Simulation summary

SevenNet-0 (machine-learned potential) run on rhombohedral YInS3 (R3c, rhombohedral) finished: elastic constant C44 = 17.14 GPa, highest zone-centre vibration of the computed cell = 304.4 cm⁻¹, Poisson's ratio (Hill average) = 0.381, longitudinal speed of sound in a polycrystal = 4.781 km/s, transverse speed of sound in a polycrystal = 2.095 km/s, elastic Debye temperature = 242.9 K